C12H12F4O8Zn (space group P-1, no. 2)
functional: r2SCAN+rVV10
mean Bader charge (Zn): 1.42 e
mean Bader charge (H): 0.25 e
mean Bader charge (C): 0.67 e
mean Bader charge (O): -1.22 e
mean Bader charge (F): -0.68 e

FeRhIr4 (space group Pmmm, no. 47)
functional: r²SCAN
bulk modulus: 315 GPa

ZnPd2PtO6 (space group Cmmm)
functional: r²SCAN
mean Bader charge (Zn): 1.38 e
mean Bader charge (Pd): 1.45 e
mean Bader charge (Pt): 1.11 e
mean Bader charge (O): -0.90 e

Cs2HgSnI4 (space group C2/m, no. 12)
functional: r2SCAN+rVV10
field gradient Vzz (Cs): 2.62 ×10²¹ V/m²
field gradient's asymmetry (Cs): 0.63
quadrupole coupling size (Cs): 0.217 MHz
highest NQR line (Cs): 0.045 MHz
field gradient Vzz (Sn): -4.74 ×10²¹ V/m²
field gradient's asymmetry (Sn): 0.54

Ag2AuZn4 (space group Cmmm, no. 65)
functional: r²SCAN
remark: metallic, and in good metals electrons carry most of the heat
bulk over shear modulus: 2.94
longitudinal sound speed: 3.93 km/s
transverse sound speed: 1.90 km/s
mean sound speed: 2.14 km/s
Debye temperature: 250 K
minimum lattice thermal conductivity: 0.66 W/(m K)

Mg4NiBi (space group Immm, no. 71)
functional: r²SCAN
permittivity at 633 nm (ε1): -5.1
permittivity at 633 nm (ε2): 27

C16H8O9Sn3 (space group P-1, no. 2)
functional: r2SCAN+rVV10
electrons per atom (filled shells, C 2p): 2.5
band centre from the valence band top (filled shells, C 2p): -5.22 eV
electrons per atom (filled shells, O 2p): 4.7
band centre from the valence band top (filled shells, O 2p): -3.97 eV

MoAl5 (space group R-3c)
functional: r²SCAN
field gradient Vzz (Mo): 5.10 ×10²¹ V/m²
field gradient's asymmetry (Mo): 0.00
quadrupole coupling size (Mo): 2.71 MHz
highest NQR line (Mo): 0.814 MHz

TiWNi6 (space group P-6m2, no. 187)
functional: r²SCAN
resistivity times mean free path along worst axis: 18.6 ×10⁻¹⁶ Ω m²

Mg2Ga2Sn (space group P4/mbm)
functional: r²SCAN
mean Bader basin volume (Mg): 6.9 Å³
mean Bader basin volume (Ga): 28.4 Å³
mean Bader basin volume (Sn): 31.3 Å³

KMg2Cd2As3 (space group R-3m, no. 166)
functional: r2SCAN+rVV10
mean electron mass: 0.09 m_e

C14H34CuN4O18S2 (space group P-1, no. 2)
functional: r2SCAN+rVV10
volume: 8.7 Å³/atom